First-principles data

With RPBE, we obtain for C dangling-bond defect with three C back-bonds near the SiO2/diamond(111) interface (0.7 Å into the diamond from interface 1, total charge 0, reaction: C• + H2O → C-OH + H) (remark: one path at one site in one model; an end point may not be fully relaxed; not checked against measurements) an activation barrier in the forward direction of 3.39 eV, an energy of the transition state relative to the final state of 0.58 eV and a reaction energy ΔE_r (E_FS − E_IS) of 2.81 eV.
Calculations on gaseous Ti(NHtBu)(OMe)3 (name: (tert-butylamido)trimethoxotitanium) with binary-encounter-Bethe (BEB) theory on Hartree-Fock orbitals with an ωB97M-V threshold (remark: not checked against measurements) yield a total electron-impact ionization cross section at the peak of 28.4 Å² and an electron energy at the peak of the ionisation cross section of 82 eV.
With RPBE + transition-state theory with a kT/h prefactor, we obtain for a Si dangling bond (backed by three Si) near the interface of SiO2 on Si(001) (0.7 Å into the Si from interface 2, total charge 0, reaction: Si-F + H2O → Si-OH + HF) (remark: one path at one site in one model; not checked against measurements) a log10(k_forward [s⁻¹]), ZPE included, at 125 °C of 1.1, a log10(k_forward [s⁻¹]), ZPE included, at 400 °C of 6.2, a log10 of the backward rate constant in s⁻¹, including ZPE correction, at 125 °C of 3.3 and a log10 of the backward rate constant in s⁻¹, including ZPE correction, at 400 °C of 7.4.
With RPBE ΔSCF on r2SCAN+rVV10 geometries, we obtain for a surface Ir atom (bonded to H and 9 Ir, and to Si of the adsorbate; 1.1 Å below the adsorbate-free surface's top heavy atom) beside reacted SiH2(NMe2)2 (split into C4H12N2Si (on Ir and O), H (on O) and H (on Ir)) on Ir(111) with one fcc-bound O atom per four top-layer Ir atoms (2×2 periodicity) (adsorption density 0.98 nm⁻²) (remark: its lab check passed, but had no case like this; other products may be lower) an Ir 4f7/2 BE (vs. E_F, one-point calibration to experiment) of 60.45 eV and an Ir 4f7/2 chemical shift referenced to the substrate's own Ir 4f7/2 line of -0.36 eV.
Calculations on the band of the O-H stretch of OH bonded to Si (one mode per cell) at the reacting site before the step O-SiMe3* + InMe3 → O-InMe2* + SiMe4 (earlier: SiMe3(NMe2) binds at O-H and loses NMe2 as HNMe2) on α-cristobalite SiO2(101) surface with 4.9 single silanol groups per nm² (in-plane cell area of 1.6 nm²) with rev-vdW-DF2 (remark: not checked against measurements) yield an infrared band strength per cell for out-of-plane polarisation of 29 km/mol.
Calculations on a shorted capacitor of tetragonal (P4mm) BaTiO3 (001) on SrO-ended SrRuO3(001) and under TiN(001) (17 cation planes thick, ending in TiO2, cubic perovskite SrRuO3 and rock-salt TiN strained to fit the film, abrupt single-domain model, polarized away from the top interface) with LDA on r2SCAN+rVV10 geometries (remark: not checked against measurements; the top electrode is strained by up to 6.1%; sensitive to the k-mesh; sensitive to spin; a band edge is near the Fermi level in r2SCAN+rVV10, so carriers may spill into the film) yield an out-of-plane internal field E_int in the film (positive if parallel to the polarization) of -0.2 MV/cm.
Calculations on the band of the wag of H bonded to B and Ge (mixed with the rock of BH2 bonded to two Ge; twist of BH2 bonded to two Ge; one mode per cell) at the reacting site after the step B2H6(g) → BH3* + BH3(g) (at the two atoms of one dimer (bare Ge and bare Ge)) on otherwise H-covered Ge(001)-2×1 (2.6 nm² cell) with DFT (PBEsol) (remark: the product may have lower forms) yield a harmonic vibrational wavenumber ν̃ of 350 cm-1.
Calculations on the Ga knock-on in As2GaIn (CuAu-type ordered zincblende, As_4 first-neighbour shell, 144 atoms, T = 0 K, direction about 3° from [001] and 55° to the closest bond, passing 1.9 Å from the As atom 4.6 Å ahead, one MD run with a 14.3 eV recoil) with r2SCAN molecular dynamics yield an excess potential energy over the defect-free crystal at t = 6.6 fs of 0.65 eV, an excess potential energy over the defect-free crystal at t = 8.43 fs of 1.01 eV, an excess potential energy over the defect-free crystal at t = 12.17 fs of 1.84 eV, an excess potential energy over the defect-free crystal at t = 18.04 fs of 3.02 eV, an excess potential energy over the defect-free crystal at t = 26.37 fs of 3.89 eV and an excess potential energy over the defect-free crystal at t = 39.6 fs of 4.35 eV.
Calculations on an adlayer of atomic Al on Al-terminated D023-ZrAl3(110) (in-plane cell area 1.47 nm²) with rev-vdW-DF2 (remark: lies above a mixture of thinner and denser layers in rev-vdW-DF2) yield a work function at a coverage of 4.1 per nm² of 4.36 eV, an adsorbate Bader charge, averaged over the adlayer, at 4.1 adsorbates/nm² of -0.01 e, a work function at a coverage of 6.1 per nm² of 4.32 eV, a work function at a coverage of 8.2 per nm² of 4.12 eV, an adsorbate Bader charge, averaged over the adlayer, at 8.2 adsorbates/nm² of 0.03 e and a work function at a coverage of 10.2 per nm² of 4.34 eV.
With RPBE, we obtain for an O vacancy near the interface of SiO2 on the polar faces of 4H-SiC (5.2 Å into the amorphous SiO2 from interface 1, the Si face, (0001), of 4H-SiC against SiO2, total charge 0, reaction: Si-Si + NH3 → Si-NH2 + H-Si) (remark: one path at one site in one model; an end point may not be fully relaxed; more than one step, with one saddle converged; not checked against measurements) a transition-state energy, E_TS, with the bare neutral site and NH3 in the gas phase as the energy zero of 1.90 eV.
With r2SCAN ΔSCF, we obtain for the O atom (of those within 4 Å) whose 1s level changes most at interstitial H (charge -1) in a-InGaZnO (In:Ga:Zn = 4:1:1) (remark: not checked against measurements; a learned potential made the glass; without the cell's charged background, about 0.2 eV higher per unit of positive charge; some sites aren't minima in HSE06; some sites include a lasting rearrangement of the glass; most sites probably have a lower form) an average O 1s chemical shift from the mean oxygen binding energy in the defect-free film (28 sites) of -0.30 eV, an O 1s core-level binding energy shift relative to the O average in the defect-free film (minimum over 28 sites) of -1.00 eV, a shift in O 1s core-electron binding energy (ΔCEBE) from the O average of the film without defects, maximum of 28 sites of 0.70 eV, an O 1s XPS binding energy shift from the oxygen average of the defect-free film, mean of the 3 sites coordinated to 2 In and 1 Ga of -0.09 eV, an O 1s XPS binding-energy shift from the element's average in the defect-free film (mean over the 3 sites with a bonding environment of 2 In, 1 Ga and 1 Zn) of -0.25 eV and an O 1s XPS binding energy shift from the oxygen average of the defect-free film, mean of the 4 sites coordinated to 2 In and 1 Zn of -0.73 eV.
Calculations on the aqueous oxidation of the Si-Ge bond of SiH2(GeH3)-GeH3 (a cluster model of SiGe) by H2O2 (1 further explicit water, etchant at 1 mol/L, one-step oxidation) with ωB97M-V/C-PCM//B3LYP-D4 (remark: this method missed its lab check) yield a ΔG(separated reactants → reactant complex) at 25 °C of 39.6 kJ mol⁻¹, a ΔG_TS vs. isolated reactants (Si–O + Ge–O formation, Si–Ge + O–O scission, T = 25 °C) of 148.2 kJ mol⁻¹ and a free energy of the product complex with respect to the isolated reactants at 25 °C of -389.7 kJ mol⁻¹.
With optB88-vdW//rev-vdW-DF2, we obtain for dissociation of adsorbed MoI into adsorbed Mo and I on Si-terminated Mo3Si(110) precovered with 11.8 Si per nm² (in-plane cell area 1.35 nm²) (remark: this method puts whole depositions too far uphill; the surface itself rearranges) a ΔE of reaction with adsorbates at infinite separation of 0.43 eV.
Calculations on the band of the C-C stretch of CH2 bonded to C and two Mo (mixed with the wag of CH2 bonded to C and two Mo; one mode per cell) at the reacting site after the step Et* → CH2=CH2* + H* (earlier: Et is adsorbed alone) on bare Mo(110) (1.1 nm² cell) with DFT (PBEsol) (remark: the product may have lower forms) yield a d_avg of the bonds involved in the stretching mode of 1.499 Å.
Calculations on the dissociation of adsorbed CH3OH into adsorbed CH3O and H on CH3-precovered Ru(0001) (5.9 CH3 per nm²) (in-plane cell area 1.02 nm²) with harmonic transition-state theory on RPBE//rev-vdW-DF2 (remark: any barrier to entering the layer is left out) yield a log10 of the probability of reaction per impinging gas molecule at 300 °C, provided the layer does not block it of -9.0.
Calculations on the band of the symmetric Ti-Cl stretch of Cl bonded to Rh and Ti (mixed with the Rh-Cl stretch of Cl bonded to Rh and Ti; one mode per cell) at the reacting site after the step TiCl4 → TiCl3* + Cl* on bare Rh(111) (1.0 nm² cell) with DFT (PBEsol) (remark: the product may have lower forms) yield a d_avg of the bonds involved in the stretching mode of 2.302 Å.